Computed values

crystal; symmetry; system; theory; remark; principal ¹¹¹Cd hyperfine value (smallest in size) [MHz]; principal ¹¹¹Cd hyperfine value (middle in size) [MHz]; principal ¹¹¹Cd hyperfine value (largest in size) [MHz]
wurtzite GaN; P63mc; Cd on Ga's site next to Mg on Ga's site, charge 0, spin 1, about Cs symmetry, nucleus: Cd with 4 N at 2.12 to 2.21 Å, part of the defect, 2.21 Å from the atom with the most spin; hybrid DFT (HSE06); the isotropic part lacks core polarization; 419; 459; 506